Task: estimate the DFT (r2SCAN) result for the vanadium chromium niobium carbide VCrNbC3 (space group C2) (remark: doubtful).
Answer: atomic volume 9.8 Å³/atom

Q: What does SCAN+rVV10 give for C4Si3Ti (space group R3m)?
A: The atomic volume is 11.0 Å³/atom.